{"formula": "a-InGaZnO4", "case": "O atom (bonded to 1 In, 2 Ga and 1 Zn; 3.23 Å from the defect) at an O vacancy holding one H (charge +1; as H on metal; the missing O was bonded to 1 In, 1 Ga and 2 Zn; nearest metals Ga at 2.0 Å, Zn at 2.2 Å, Zn at 2.4 Å, In at 3.0 Å and Ga at 3.1 Å)", "xc": "r2SCAN", "remark": "such values missed their lab check; a learned potential made the glass", "quadrupole coupling C_Q of ¹⁷O [MHz]": -2.60, "field-gradient asymmetry η": 0.33}